formula; space group; theory; result
RaEuCuFeO5; P4mm, tetragonal; r²SCAN+U; electron mass (in the ab plane) 9.3 m_e
ScTiPd4Al2; P4/mmm; DFT-r2SCAN; "electrons per atom (filled shells, Al 3p) 2.5; band centre from the Fermi level (filled shells, Al 3p) -3.20 eV"
Li2RaMnV2O8; P-3, trigonal; r²SCAN+U; distance to the next valence band of its spin 0.00 eV
PaRuAsH; P4/nmm, tetragonal; DFT-r2SCAN; "nearest neighbours (Pa–H) 2.38 Å; nearest neighbours (Ru–As) 2.52 Å"